Formula & Symmetry & Case & experiment & Functional & E$_{surf}$ [J m-2] \\
\hline
Pd2AgHg & P4/mmm & (101) surface & - & r²SCAN & 1.22 \\
Ti$_2$GeO$_6$ & Pnnm, no. 58 & (110) surface plane & - & r²SCAN & 1.13 \\
Pt3Si2 & P21/m & (10-1) surface & - & r²SCAN & 1.21 \\
L12 Cu3Al & Pm-3m & (100) surface & - & r²SCAN & 1.77 \\
KBa$_2$Sb$_2$O$_7$ & I4/mmm, no. 139 & (001) surface plane & - & r²SCAN & 0.44 \\
ordered Hf$_{0.5}$Ti$_{0.5}$Nb & F-43m, no. 216 & (210) surface plane & - & r²SCAN & 2.05 \\
4H-GaAs & - & (10-10) surface plane & GaAs (zinc-blende, F-43m): surface energy = 0.86 J/m² ((110) face) & r²SCAN+rVV10 & 0.93 \\
LuNiZnSi$_2$ & I-4m2, no. 119 & (110) surface plane, no spin & - & r²SCAN & 1.62 \\
SiClF3 & R3m & (02-21) surface & - & r²SCAN+rVV10 & 0.10 \\
AgBiTi$_2$O$_6$ & R3, no. 146 & (2-1-13) surface plane & - & r²SCAN & 0.93 \\
ordered CdTe$_{0.5}$S$_{0.5}$ & P-4m2, no. 115 & (112) surface plane & - & r²SCAN & 0.29 \\
KBaCu$_2$Sb$_2$ & Pnnm, no. 58 & (110) surface plane & - & r²SCAN+rVV10 & 0.70 \\
BaZrS$_3$ & P6$_3$/mmc, no. 194 & (10-10) surface plane & - & r²SCAN+U & 0.53 \\
ThIrSn & P-62m, no. 189 & (10-10) surface plane & - & LDA & 1.57 \\
YSiHBrF$_3$ & Cmcm, no. 63 & (100) surface plane & - & r²SCAN & 0.01 \\
Sc$_2$Pt$_2$SnTe & I-42d, no. 122 & (102) surface plane & - & r²SCAN & 1.32 \\